Computed values

Q: What does DFT (r2SCAN) give for Sr4Ta2O9 (P-3c1)?
A: The net magnetic moment μ is 0.00 μ_B/atom.

Task: estimate the DFT (r2SCAN) result for Fe_i in MgTa2N4 (Cmcm) (remark: may include the filling of a band).
Answer: Fe binding energy (one added atom) -1.92 eV

Task: estimate the DFT (r2SCAN) result for a (21-31) slab of Ce2Co12P7 (P-6).
Answer: surface energy σ 1.74 J/m2

Q: What does DFT (r2SCAN) give for Hf2TiO6 (P42/mnm)?
A: The formation energy from the elements is -3.59 eV/atom.

Q: What does a hydrogen-like model (on r2SCAN's band mass) give for W on Sc's site in YSc5N6 (C2/m) (remark: a hydrogen-like estimate)?
A: The donor ionisation energy EC − ED calculated with HSE06 is 0.00 eV and the HSE06 depth of the defect's deepest level from the nearer band edge is 0.01 eV.

Task: estimate the r2SCAN+rVV10 result for LiMgGa2 (I4/mmm).
Answer: V/N 16.7 Å^3/atom

Q: What does r2SCAN+rVV10 give for NaAu2Sb2 (C2/m)?
A: The formation energy from the elements is -0.23 eV/atom.

Q: What does DFT (PBEsol) give for the (301) surface of Nb3B2 (P4/mbm)?
A: The surface energy σ is 3.40 J/m2.

Q: What does DFT (r2SCAN) give for a (10-11) slab of Hf5Ga2C3 (R-3m)?
A: The surface energy σ is 2.28 J/m2.

Q: What does hybrid DFT (HSE06) give for Ba3Ga3SbSi2O14 (P321)?
A: The net magnetic moment μ is 0.00 μ_B/atom.

Task: estimate the DFT (r2SCAN) result for Hf2Zn3Al3 (Pmmm).
Answer: shear elastic modulus 85 GPa and E-modulus 204 GPa

Task: estimate the the study of a defect (r2SCAN, along one configuration coordinate) result for Si-site vanadium in CdZnSi2P4 (I-4).
Answer: defect luminescence FWHM at room temperature 0.22 eV and defect electron-phonon coupling strength (Huang-Rhys S) 3.7